Simulation summary

Task: estimate the HSE06 hybrid DFT result for Ag1 Au1 Ca1 In1 in F4̄3m.
Answer: calculated band gap 0.00 eV

Q: What does OFR2 give for Ga1 Mn2 W1 in Fm3̄m?
A: The calculated band gap is 0.00 eV.